DFT results

DFT (r2SCAN) run on zinc-blende GeSi, Au incorporated on the Si sublattice (AuSi), ordered host, defect in charge state +1 (remark: rough, as its electronic state depends on the k-points; sensitive to a small gap between the defect's levels) finished: radial force constant of the shortest Au–Ge pair = 8.5 eV/Å², Au–Ge stretching force constant for the 2nd to 4th nearest Ge atoms = 4.6 eV/Å²